Crystal	Space group	Case	Method	Remark	Result
AlNb3C	Pm-3m	-	PBEsol	-	Poisson's ratio (Hill average) 0.435; longitudinal speed of sound in a polycrystal 5.902 km/s; transverse speed of sound in a polycrystal 2.005 km/s; elastic Debye temperature 272.6 K
ZnPbBiSb	Cc	-	r2SCAN	-	density of states within about 0.4 eV of the Fermi level 0.181 states/eV per atom; highest zone-centre vibration of the computed cell 197.3 cm⁻¹
RhAl3S6	R-3	-	LDA	doubtful: it includes the strain energy of another functional's geometry	formation energy -1.03 eV per atom
Co3Ge	Pm-3m	-	HSE12s	-	net magnetic moment 1.29 μB per atom
GaSc2Y2N5	Immm	-	PBEsol	-	calculated smallest direct gap 0.663 eV
NbHfAs	P4/nmm	-	PET-OMAD-S (machine-learned potential)	without LO-TO splitting	highest zone-center phonon frequency 268 cm⁻¹
WTi4C4	I4/m	-	HSE06	-	lowest optical phonon at the zone centre (negative if imaginary) 166.7 cm⁻¹
AlTaB	Cmcm	on the lattice of MoAlB	vdW-DF2	-	density of states within about 0.2 eV of the Fermi level 0.343 states/eV per atom
Ir4TiMg3	P4/mmm	-	PBEsol+SOC	doubtful: it includes the strain energy of another functional's geometry	formation energy -0.49 eV per atom
Ta10SiGe	C2/m	-	PET-OMat-S (machine-learned potential)	-	formation energy -0.11 eV per atom
AuAg2Na3C6	C2/m	-	r2SCAN+SOC	-	volume 18.2 Å³ per atom
fluorite-type Ga2Pt	-	-1% uniaxial strain along [001]	SevenNet-0 (machine-learned potential)	without LO-TO splitting	highest zone-center phonon frequency 139 cm⁻¹
GaFe3	Immm	+1% uniaxial strain along [010]	r2SCAN	-	longest distance from Fe to its first shell of neighbours 3.042 Å; mean transverse strain -0.311 %
Zn3Be2S4Se	I-4m2	-	PET-MAD-S 1.6 (machine-learned potential)	-	bulk modulus 80 GPa
PtCu2Ni	P4/mmm	-	PET-OMat-S (machine-learned potential)	-	bulk modulus 180 GPa
CuIn2SnBi	P3m1	-	MACE-MPA-0 (machine-learned potential)	-	formation energy 0.08 eV per atom